Calculated properties

When rhodium substituting for silicon (Rh_Si) in beta-silicon nitride (charge 0, spin 1/2, about Cs symmetry, nucleus: N with 2 Si at 1.71 to 1.72 Å and 1 Rh at 1.84 Å, 1.84 Å from the atom with the most spin) is calculated with PBEsol on HSE06 geometries, the a_iso(¹⁴N) is 11.8 MHz, the dipolar hyperfine coupling T of ¹⁴N (A∥ = A_iso + 2T) is 5.24 MHz, the ¹⁴N NQCC is 0.69 MHz and the Voronoi spin population of the atom is 0.085 electrons.

When titanium substituting for aluminum (Ti_Al) in w-aluminum nitride (charge 0, spin 1/2, about Cs symmetry, nucleus: N with 3 Al at 1.87 to 1.90 Å and 1 Ti at 1.96 Å, 1.96 Å from the atom with the most spin) is calculated with PBEsol on HSE06 geometries, the a_iso(¹⁴N) is -2.60 MHz, the dipolar hyperfine coupling T of ¹⁴N (A∥ = A_iso + 2T) is -0.31 MHz, the ¹⁴N NQCC is -0.75 MHz and the Voronoi spin population of the atom is 0.003 electrons.

When a missing boron atom neighboring silicon substituting for boron (V_B–Si_B) in cubic boron nitride (charge 0, spin 1, about Cs symmetry, nucleus: N with 3 B at 1.52 to 1.53 Å, with the most spin) is calculated with HSE06, the a_iso(¹⁴N) is 26.3 MHz, the dipolar hyperfine coupling T of ¹⁴N (A∥ = A_iso + 2T) is 18.1 MHz, the ¹⁴N NQCC is 2.70 MHz, the η_EFG is 0.01, the Voronoi spin population of the atom is 0.681 electrons and the Ns↑ − Ns↓ in the atom's PAW sphere is 0.027 electrons.

When calcium substituting for gallium neighboring beryllium substituting for gallium (Ca_Ga–Be_Ga) in wurtzite gallium(III) nitride (charge -1, spin 1/2, about C1 symmetry, nucleus: N with 1 Be at 1.79 Å and 3 Ga at 1.94 to 1.95 Å, 2.65 Å from the atom with the most spin) is calculated with r2SCAN on HSE06 geometries (remark: in a test radical the isotropic part was over 25% off the all-electron value), the a_iso(¹⁴N) is 17.6 MHz and the dipolar hyperfine coupling T of ¹⁴N (A∥ = A_iso + 2T) is 5.49 MHz.

When antisite oxygen on the nitrogen sublattice neighboring antisite nitrogen on the oxygen sublattice (O_N–N_O) in sinoite (disilicon dinitride oxide) (charge +1, spin 1/2, about C1 symmetry, nucleus: N with 3 Si at 1.72 Å, 2.68 Å from the atom with the most spin) is calculated with r2SCAN on HSE06 geometries (remark: in a test radical the isotropic part was over 25% off the all-electron value), the a_iso(¹⁴N) is 9.45 MHz and the dipolar hyperfine coupling T of ¹⁴N (A∥ = A_iso + 2T) is 3.95 MHz.